First-principles data

## tetragonal CuLiS3Si(101) surface (P42/mnm)
HSE06, as a correction to r2SCAN+rVV10 results
E_vac − E_VBM (HSE06): 6.05 eV
EA (HSE06): 2.87 eV

## orthorhombic O4ScV(110) surface (Pnma)
HSE06, as a correction to r2SCAN+rVV10 results
E_vac − E_VBM (HSE06): 8.86 eV
depth of the HSE06 conduction band edge below the vacuum level at the most stable surface: 4.04 eV